First-principles data

formula & space group & theory & calculated monolayer band gap [eV] \\
\hline
CdNpCl$_{6}$ (cadmium neptunium chloride) & C2/m & HSE06 & 3.53 \\